Computed values

Crystal, Space group, Theory, Absorption of a small sphere in water (400 to 700 nm) [μm²/μm³], Absorption of a small sphere in water (700 to 1350 nm) [μm²/μm³]
Pt₇CuGe₂, I4/mmm, r²SCAN, 16, 4.3